Computed values

We ran scattering in proportion to the density of states in r2SCAN with spin-orbit coupling on TiZnCsOF5 in Imma (temperature: 600, doping: 21) and found that its Seebeck coefficient at 600 K and an electron concentration of 10²¹ cm⁻³ with a scattering rate proportional to the density of states is -199 μV K⁻¹ and its p-type Seebeck coefficient S (p = 10²¹ cm⁻³, T = 600 K, τ⁻¹ ∝ DOS) is 137 μV K⁻¹.